Task: estimate the r2SCAN on r2SCAN+rVV10 geometries result for a C atom (bonded to 3 H and C; one of 3 alike) of intact adsorbed tBuNH2 on bare Rh(111) slab (coverage 1.01 per nm²).
Answer: Bader charge of C (ground state) -0.04 e, Bader charge of C (with the core hole, counting its charge) -1.12 e, adsorbate's gain of Bader electrons with the core hole (which overstates the charge transfer) 0.36 and range of the initial-state C 1s shifts over the like atoms (highest less lowest) 0.21 eV

Q: What does HISS give for Y_Zr in monoclinic ZrO2 (P21/c, no. 14) (net spin 1 μB at charge 0 and 0 μB at charge -1) (remark: the same atoms are lower as another defect; such values missed their lab check)?
A: The effective phonon energy (charge 0, along the 0/-1 configuration coordinate) is 34 meV, the relaxation energy (charge -1, from the geometry of charge 0) is 1.47 eV, the Huang Rhys factor (charge -1, from the geometry of charge 0) is 36, the effective phonon energy (charge -1, along the 0/-1 configuration coordinate) is 37 meV and the emission width at 0 K (electron capture at charge 0) is 0.59 eV.

Q: What does r2SCAN+rVV10 give for the band of the torsion of CH3 bonded to N (3 modes per cell) at the reacting site after the step Hf(NMe2)4 → Hf(NMe2)3* + NMe2* on Ru(0001)-(2×2)-O (hcp hollow, 1/4 ML) (1.0 nm² cell) (remark: such values missed their lab check in r2SCAN+rVV10; the product may have lower forms)?
A: The harmonic wavenumber (intensity-weighted mean) is 330 cm-1 and the harmonic wavenumber with D in place of H is 284 cm-1.

Q: What does transition-state theory on r2SCAN+rVV10 give for the reaction Ga-O-H* + TiCl4 → Ga-O-TiCl3* + HCl (next cycle's ligand exchange; following O-H* + GaMe3 → O-GaMe2* + CH4 and then O-GaMe2* + H2O → O-GaMe(OH)* + CH4 and then O-GaMe(OH)* + H2O → O-Ga(OH)2* + CH4; the grafted Ga is bonded to one O and one OH of the surface) on OH-terminated α-cristobalite SiO2(101) with 4.9 OH nm⁻² as single silanols (1.63 nm² cell) (remark: this method missed its lab check on barriers; the starting surface has a lower form)?
A: The log10 of the rate of crossing the barrier in s⁻¹ (from the gas at 1 Torr, per free site, 400 °C) is 4.2, the log10 of the rate constant of crossing the barrier in s⁻¹ (from the adsorbed state, 100 °C) is 5.0, the log10 of the rate constant of crossing the barrier in s⁻¹ (from the adsorbed state, 200 °C) is 6.8, the log10 of the rate constant of crossing the barrier in s⁻¹ (from the adsorbed state, 300 °C) is 8.0 and the log10 of the rate constant of crossing the barrier in s⁻¹ (from the adsorbed state, 400 °C) is 8.8.